Computed values

Within DFT (r2SCAN), the (1 1 0) face of monoclinic V₆C₅ (space group No. 12) (4.2 Å thick) is found to have a near-Fermi-level density of states (DOS, window half-width ≈ 0.2 eV) of 0.736 states/eV per atom.